First-principles data

[DFT-r2SCAN] CoRuP (P4/nmm): real part of the dielectric constant at a wavelength of 633 nm = 9.6, absorptive part ε2 of the complex permittivity for 633 nm light = 35
[DFT-r2SCAN] Sr2Pd3Zn5 (Ibam): per-atom electron population of the occupied Pd(4d) states = 9.7, occupied Pd 4d band center relative to the Fermi level = -3.03 eV, per-atom electron population of the occupied Zn(3d) states = 10, occupied Zn 3d band center relative to the Fermi level = -7.38 eV
[GW (G0W0 from r²SCAN)] CoPt3O6 (Cmmm): computed minimum direct band gap = 1.28 eV, computed fundamental gap including spin–orbit effects = 1.21 eV, quasiparticle residue at the top of the valence band = 0.72, quasi-particle pole strength at the conduction band bottom = 0.73
[DFT-r2SCAN] PdSbO4 (I4_1md): mean Bader effective charge QB of Pd = 1.39 e, mean Bader effective charge QB of Sb = 3.06 e, mean Bader effective charge QB of O = -1.11 e
[r²SCAN+rVV10] KSbSiS4 (P2_1/c): average volume per atom = 25.5 Å³/atom
[DFT-r2SCAN] Ni6SnSb (Pmm2): perceptual lightness L* = 78, CIELAB a* = -1, yellowness (b*) = 12, CIELAB chroma C* = 12
[DFT-r2SCAN] SrGaF6 (R-3m): abs(CQ) for Ga = 7.74 MHz, highest NQR transition frequency for Ga = 3.87 MHz, electric field gradient Vzz at F = -6.81 ×10²¹ V/m², ηQ(F) = 0.23
[DFT-r2SCAN] Y3Ta2N6 (I4/mmm): PDOS(EF) of yttrium 4d orbitals per eV per atom of Y = 0.13, PDOS(EF) of tantalum 5d orbitals per eV per atom of Ta = 0.24, PDOS(EF) of nitrogen 2p orbitals per eV per atom of N = 0.037
[DFT-r2SCAN] Mg4PtAg2 (R-3m): formation energy from the elements = -0.37 eV/atom
[DFT-r2SCAN] MgAuP (P3m1): volume-normalised absorption cross-section of a small spherical particle in water over 400–700 nm = 9.4 μm²/μm³, volume-normalised absorption cross-section of a small spherical particle in water over 700–1350 nm = 12 μm²/μm³
[DFT-r2SCAN] La2TiPt3Si4 (P-4m2): mean Bader effective charge QB of La = 1.60 e, mean Bader effective charge QB of Ti = 1.30 e, mean Bader effective charge QB of Pt = -1.82 e, mean Bader effective charge QB of Si = 0.24 e
[DFT-r2SCAN] IrBe2 (Cmcm): density of states at the Fermi energy = 0.18 per eV per atom